Simulation summary

a mean-field microkinetic model on optB88-vdW//rev-vdW-DF2 (worse than guessing on published processes) gives thermal ALD of ScSi on Sc/Si-terminated ScSi(010) (axes c < a < b) from ScBr$_{3}$, then SiH$_{2}$Cl$_{2}$ (doses: 10 Pa for 2 s then 100 Pa for 10 s, with 5 s purges) (remark: this model missed its lab check; the model has no silicide that is richer in Si; some by-products' volatility is assumed; no growth of ScSi; that may be false, as this functional puts deposition too far uphill) a net Sc growth per cycle (100 °C) of 0.00 atoms/nm², a net Sc growth per cycle (200 °C) of 0.00 atoms/nm², a net Sc growth per cycle (300 °C) of 0.00 atoms/nm² and a net Sc growth per cycle (400 °C) of 0.00 atoms/nm².